{"compound": "B1 lead monotelluride", "method": "PBEsol", "bulk modulus B [GPa]": 45, "expt.": "bulk modulus = 41.1 GPa (303 K)"}
{"compound": "orthorhombic Ag₃In₃BiSb", "space_group": "No. 25", "method": "PBEsol", "mean atomic volume [Å³ per atom]": 23.5}
{"compound": "orthorhombic MgHf₂O₅", "space_group": "No. 63", "method": "WC", "remark": "doubtful", "harmonic mean of the directional hole effective masses [mₑ]": 1.026}
{"compound": "orthorhombic IrHf₂NbO₈", "space_group": "No. 35", "method": "LDA", "remark": "doubtful", "electron effective mass [mₑ]": 0.62}
{"compound": "orthorhombic Nb₃Ru₂Al₇", "space_group": "No. 69", "system": "(100)-plane biaxial strain: -0.5%", "method": "LDA+SOC", "DOS near E_F (about ±0.4 eV) [states/eV per atom]": 0.705}
{"compound": "tetragonal InAlPSb", "space_group": "No. 115", "method": "MACE-MPA-0 (machine-learned potential)", "bulk modulus B [GPa]": 58}
{"compound": "cubic strontium titanium oxide", "system": "+4.5% biaxial strain in (001), no Poisson relaxation", "method": "HSE06", "calculated band gap [eV]": 3.08, "expt.": "unstrained SrTiO3 (perovskite, Pm-3m): band gap = 3.25 eV (indirect)"}
{"compound": "monoclinic PdNiGe₂", "space_group": "No. 11", "system": "(001)-plane biaxial strain: +1.5%", "method": "LDA", "DOS near E_F (about ±0.2 eV) [states/eV per atom]": 0.301, "strain energy E_s [meV per atom]": 3.838, "average in-plane normal stress (+ tensile, − compressive) [GPa]": 2.917}